* monoclinic ordered Mg0.75Zn0.25O (space group C2/m), at 1.5 GPa: HSE06 calculated electronic band gap 5.20 eV
* tetragonal CuHg2AlTe4 (space group I-4): PET-MAD-S 1.6 (machine-learned potential) cell volume per atom 31.2 Å3/atom